First-principles data

When Si₃H₈* dissociating to SiH₃SiHSiH₃* + H* on Ni/Si-terminated NiSi(111) at 1.3 iPr-amd/nm² (1.54 nm² cell, iPr-amd: N,N'-diisopropylacetamidinate) is calculated with r2SCAN+rVV10//rev-vdW-DF2 (remark: the same calculation in rev-vdW-DF2 missed its lab check on clean surfaces' barriers; an adsorbed state may be short-lived; only a state on top of the layer, and a chemisorbed one may have been missed; it may split as it lands; a lower path, on which other bonds change too, may exist), the energy barrier for the surface reaction from the adsorbed initial state is 0.42 eV. When the reaction Ru(C2H5)Cp(CO)2* → Ru(C2H5)(CO)2* + (Cp)* on Ru(0001) precovered with 10.1 O per nm² (slab cell with a surface area of 1.59 nm²) is calculated with RPBE//rev-vdW-DF2 (remark: a lower path may have been missed; DFT didn't follow the whole path; the reactant is unbound in this method, so this means little), the energy barrier for the surface reaction from the adsorbed initial state is 0.57 eV. We ran rev-vdW-DF2 on the reaction Rh(C2H4)2(acac)* → Rh(C2H4)2* + acac* on Rh(111) precovered with 7.6 CO per nm² (1.57 nm² cell, acac: acetylacetonate) (remark: this method missed its lab check on clean surfaces' barriers; the barrier may be far too high, as the path may not begin at the reactant's lowest pose; DFT didn't follow the whole path) and found that its energy barrier for the surface reaction from the adsorbed initial state is 1.13 eV, its energy of the activated complex relative to the reactant in the gas phase is -0.66 eV and its coverage-induced shift of the transition-state energy from its clean-surface value, both relative to the gas phase is 1.36 eV. When SiH₂I₂* dissociation into SiH₂I* and I* on Si-terminated NiSi₂(111) with 7.8 preadsorbed Cl atoms per nm² (slab cell with a surface area of 1.15 nm²) is calculated with RPBE//rev-vdW-DF2 (remark: the barrier may be too high, as the path starts above the reactants' lowest state; the surface itself rearranges; the layer rearranges into a higher form than its reference, and a lower one may exist; the reactant is unbound in this method, so this means little), the energy barrier for the surface reaction from the adsorbed initial state is 4.21 eV. We ran rev-vdW-DF2 on the reaction Hf(NH2)Cp2Cl* → Hf(HCl)Cp2(NH)* on Hf/N-terminated HfN(100) (remark: this method missed its lab check; the barrier may be far too high, as the path may not begin at the reactant's lowest pose; the path's real top is probably higher; probably too high; only an estimate, as no saddle converged; a reactant or product has no intact minimum) and found that its energy barrier for the surface reaction from the adsorbed initial state is 4.05 eV. When SiH₃N(CH₃)₂* dissociating to SiH₂N(CH₃)₂* + H* on Co/Si-terminated CoSi(100) at 2.6 acac/nm² (1.56 nm² cell, acac: acetylacetonate) is calculated with rev-vdW-DF2 (remark: this method missed its lab check on clean surfaces' barriers; it may split as it lands), the energy barrier for the surface reaction from the adsorbed initial state is 0.16 eV. When SiClF₃* dissociation to SiF₃* + Cl* on the CoSi₂(110) surface exposing both Co and Si is calculated with optB88-vdW//rev-vdW-DF2 (remark: the same calculation in rev-vdW-DF2 missed its lab check), the energy barrier for the surface reaction from the adsorbed initial state is 0.58 eV and the energy of the activated complex relative to the reactant in the gas phase is 0.20 eV. We ran r2SCAN+rVV10//rev-vdW-DF2 on MoH₂* → MoH* + H* on the Mo/Si-terminated (110) surface of tetragonal MoSi₂ (remark: the same calculation in rev-vdW-DF2 missed its lab check) and found that its energy barrier for the surface reaction from the adsorbed initial state is 1.11 eV. When the reaction (CH3)2NNH2* → CH3N(CH2)NH2* + H* on Ir(111) precovered with 2.5 Me-amd per nm² (1.61 nm² cell, Me-amd: N,N'-dimethylacetamidinate) is calculated with RPBE//rev-vdW-DF2 (remark: the reactant is unbound in this method, so this means little), the energy barrier for the surface reaction from the adsorbed initial state is 0.96 eV. When the reaction Cu(cod)* → Cu(cyclo[CH2CH2CHCHCH2CHCHCH])* + H* on Al/Cu-terminated θ-CuAl2(101) (cod: 1,5-cyclooctadiene) is calculated with RPBE//rev-vdW-DF2, the energy barrier for the surface reaction from the adsorbed initial state is 1.26 eV. When the reaction Ni(Me-amd)2* → Ni(Me-amd)* + Me-amd* on Al/Ni-terminated NiAl(110) precovered with 1.8 CH3CH(CH2)CH3 per nm² (1.64 nm² cell, Me-amd: N,N'-dimethylacetamidinate) is calculated with RPBE//rev-vdW-DF2, the energy barrier for the surface reaction from the adsorbed initial state is 0.70 eV and the energy of the activated complex relative to the reactant in the gas phase is -0.16 eV. When AlI₃* dissociation into AlI₂* and I* on Al-terminated Al₃Ta(110) with 17.9 preadsorbed Ta atoms per nm² (slab cell with a surface area of 1.4 nm²) is calculated with rev-vdW-DF2 (remark: this method missed its lab check on clean surfaces' barriers; an adsorbed state may be short-lived; it may split as it lands; further bonds break past the saddle), the energy barrier for the surface reaction from the adsorbed initial state is 0.02 eV. When the loss of one F atom from adsorbed MoF₅ to the Mo(110) surface, leaving MoF₄* and F*, at a zinc precoverage of 14.3 atoms per nm² (slab cell with a surface area of 1.12 nm²) is calculated with optB88-vdW//rev-vdW-DF2 (remark: the same calculation in rev-vdW-DF2 missed its lab check on clean surfaces' barriers; the barrier may be too high, as the path starts above the reactants' lowest state), the energy barrier for the surface reaction from the adsorbed initial state is 0.28 eV, the energy of the activated complex relative to the reactant in the gas phase is -1.13 eV and the coverage-induced shift of the transition-state energy from its clean-surface value, both relative to the gas phase is 2.86 eV. We ran r2SCAN+rVV10//rev-vdW-DF2 on the reaction Ti(N(CH3)2)3(Cp)* → Ti(N(CH3)2)2(Cp)* + N(CH3)2* on Si-terminated TiSi(210) (axes b < c < a) (remark: the same calculation in rev-vdW-DF2 missed its lab check) and found that its energy barrier for the surface reaction from the adsorbed initial state is 0.66 eV and its energy of the activated complex relative to the reactant in the gas phase is -0.61 eV. We ran rev-vdW-DF2 on CH₃CH₂CH₂C* dissociation to CH₃CH₂CHC* + H* on the RuAl(110) surface exposing both Al and Ru (remark: this method missed its lab check) and found that its energy barrier for the surface reaction from the adsorbed initial state is 0.51 eV. We ran RPBE//rev-vdW-DF2 on the elementary step CH₄* → CH₃* + H* on the Al/Cu-terminated η2-CuAl(001) surface, with cell axes ordered b < c < a and found that its energy barrier for the surface reaction from the adsorbed initial state is 1.62 eV and its energy of the activated complex relative to the reactant in the gas phase is 1.67 eV. When the reaction SiH2Cl2* → SiH2Cl* + Cl* on Si-terminated C54-TiSi2(111) precovered with 15.4 F per nm² (1.36 nm² cell) is calculated with optB88-vdW//rev-vdW-DF2 (remark: the same calculation in rev-vdW-DF2 missed its lab check on clean surfaces' barriers; the surface itself rearranges; the layer rearranges into a lower form than its reference; the layer has a lower arrangement that the search missed; counts from the reactant's rearranged layer; may include a further rebuilding of the surface), the energy barrier for the surface reaction from the adsorbed initial state is 1.66 eV. We ran RPBE//rev-vdW-DF2 on MoF₅* dissociation into MoF₄* and F* on Si-terminated Mo₃Si(110) with 7.4 preadsorbed Cl atoms per nm² (slab cell with a surface area of 1.35 nm²) (remark: the layer rearranges into a higher form than its reference, and a lower one may exist; it may split as it lands; the saddle has no imaginary mode on a rigid slab; the reactant is unbound in this method, so this means little) and found that its energy barrier for the surface reaction from the adsorbed initial state is 0.49 eV. When the splitting of adsorbed Si₃H₈ into adsorbed SiH₃SiHSiH₃ and one hydrogen adatom on Si-terminated NbSi₂(10-12) with silicon predeposited at an areal density of 13.7 atoms/nm² (slab cell with a surface area of 1.53 nm²) is calculated with r2SCAN+rVV10//rev-vdW-DF2 (remark: the same calculation in rev-vdW-DF2 missed its lab check on clean surfaces' barriers; the layer has a lower arrangement that the search missed), the energy barrier for the surface reaction from the adsorbed initial state is 0.54 eV, the reverse barrier height, E_b,rev, from products at infinite separation on the surface is 1.72 eV and the energy of the activated complex relative to the reactant in the gas phase is -0.01 eV. When the surface reaction SiH₂Br(a) → SiH₂(a) + Br(a) on the Si termination of HfSi(210) (unit cell axes b < c < a) is calculated with rev-vdW-DF2 (remark: this method missed its lab check), the energy barrier for the surface reaction from the adsorbed initial state is 0.35 eV. We ran rev-vdW-DF2 on CH₂C(ads) → CH₂(ads) + C(ads) on Al-terminated Ni₂Al₃(10-11) (remark: this method missed its lab check) and found that its energy barrier for the surface reaction from the adsorbed initial state is 1.73 eV. When the reaction SiCH3* → CH3* + Si* on Si-terminated Mo5Si3(110) is calculated with optB88-vdW//rev-vdW-DF2 (remark: the same calculation in rev-vdW-DF2 missed its lab check; a much lower path may exist), the energy barrier for the surface reaction from the adsorbed initial state is 1.51 eV. When the reaction HCO* → CO* + H* on Si/Ti-terminated Ti5Si3(0001) is calculated with rev-vdW-DF2 (remark: this method missed its lab check; the program warned about an electronic state), the energy barrier for the surface reaction from the adsorbed initial state is 1.10 eV.